Computed values

Compound & Symmetry & Case & Method & Remark & E$_{form}$ [eV atom⁻¹] & measured \\
\hline
Zn$_{4}$S$_{3}$Te & Cm, monoclinic & - & PET-MAD-S 1.6 (machine-learned potential) & - & -0.9 & - \\
zinc metasilicate (ZnSiO$_{3}$) & Imm2, orthorhombic & initial space group Cm & r2SCAN+rVV10 & doubtful: it includes the strain energy of another functional's geometry & -2.4 & ZnSiO3 (phase not stated): formation enthalpy = -1260 kJ/mol (298 K) \\
InGaAlSb$_{3}$ & P3m1, trigonal & - & DFT (PBEsol) & - & -0.1 & - \\
CsCl-type cesium iodide & - & - & DFT (PBE) & - & -1.6 & formation enthalpy = -346.6 kJ/mol (298 K) \\
Nb$_{3}$AsP$_{2}$ & C2, monoclinic & - & LAK & doubtful: it includes the strain energy of another functional's geometry & -0.9 & - \\
InB$_{4}$As$_{5}$ & R3m, rhombohedral & - & rev-vdW-DF2 & - & 0.1 & - \\
BaPtCd & P$\bar{6}$m2, hexagonal & - & TPSS & - & -0.5 & - \\
VNiCu & Imm2, orthorhombic & - & PET-OMat-S (machine-learned potential) & - & -0.1 & - \\